{"formula": "regular Hf-O bond near the a-HfO₂/a-SiO₂ interface", "case": "0.9 Å into the amorphous HfO2 from interface 2, total charge 0, reaction: Hf-O + H2 → Hf-H + H-O", "xc": "RPBE", "remark": "one path at one site in one model; the bonds that change differ from those named; not checked against measurements", "EIS relative to neutral site + H₂(g) [eV]": 0.85, "energy of the transition state with respect to the neutral site plus free H₂ [eV]": 2.10, "ΔEFS vs. neutral site + H₂(g) [eV]": 1.40}